First-principles data

r2SCAN+rVV10 with HSE06 band edges gives the cubic Rb₃AuO (110)/cubic Li₂AgSb (110) heterointerface a valence-band edge of the film above that of the substrate of -0.08 eV and a conduction-band edge of the film above that of the substrate of 0.23 eV. r2SCAN+rVV10 with HSE06 band edges gives the tetragonal InGaP₂ (100) [zincblende (110)]/rock-salt CdO (100) heterointerface a valence-band edge of the film above that of the substrate of 1.47 eV and a conduction-band edge of the film above that of the substrate of 2.37 eV. r2SCAN+rVV10 with HSE06 band edges predicts that the monoclinic GaTe (20-1)/rhombohedral RbLuS₂ (10-14) heterointerface has a valence-band edge of the film above that of the substrate of 0.18 eV and a conduction-band edge of the film above that of the substrate of -1.40 eV. r2SCAN+rVV10 with HSE06 band edges predicts that the tetragonal Ba₂ZnN₂ (001)/trigonal Se (10-10) heterointerface has a valence-band edge of the film above that of the substrate of 0.41 eV and a conduction-band edge of the film above that of the substrate of 0.02 eV.